DFT results

When a surface O atom (bonded to Ir, and to Si of the adsorbate; 0.8 Å above the adsorbate-free surface's top heavy atom) beside intact adsorbed SiCl2 on O-covered Ir(111) (0.25 ML, fcc sites, 2×2) (areal coverage of 0.98 per square nanometer) is calculated with r2SCAN ΔSCF on r2SCAN+rVV10 geometries (remark: its lab check passed, but had no case like this; a bond of the surface opens), the BE(O 1s) relative to the Fermi edge with single-line experimental calibration is 529.13 eV.

We ran HSE06 hybrid DFT on V_As in zinc-blende aluminum arsenide (space group #216) (net magnetization 0 μB (q = +3), 1 μB (q = +2)) (remark: one charge is never the lowest (negative U)) and found that its (3+/2+) thermodynamic transition level above the valence band edge is 0.46 eV and its (3+/2+) thermodynamic transition level below the conduction band edge is 1.62 eV.